tantalum niobium vanadium oxide Ta2NbVO10 (Pm, monoclinic) by hybrid DFT (HSE06) (remark: doubtful: it includes the strain energy of another functional's geometry) -> formation energy referenced to the Pmn21 phases of TaVO5 and TaNbO5 3.013 meV atom⁻¹